According to HSE12s, Ba$_6$Pd$_5$O$_{15}$ (R32, No. 155) (remark: doubtful: a missing or small moment may come from starting with too little spin, or none) has a computed energy band gap of 1.61 eV. At the HSE level, Hg$_2$Zn$_3$SSe$_4$ (R3m, No. 160) (on the lattice of Cd2Zn3SSe4) shows a computed energy band gap of 0.95 eV. According to GLLB-SC, C4Br4S3 (P-1) has a computed energy band gap of 2.94 eV. At the PBE0 level, KIF (I4/mmm) shows a computed energy band gap of 2.86 eV. At the HSE level, LiCu$_3$ (Pm$\bar{3}$m, No. 221) shows a computed energy band gap of 0.00 eV. At the DD-RSH-CAM level, Sr$_3$In$_3$Ge$_2$TaO$_{14}$ (P321, No. 150) shows a computed energy band gap of 6.35 eV. At the HSE level, CsMnSb (P4/nmm, No. 129) shows a computed energy band gap of 1.43 eV. According to HSE06+D3, iodotrifluoromethane (Cmc2$_1$, No. 36) (+0.75% biaxial strain in the (010) plane) has a computed energy band gap of 4.76 eV.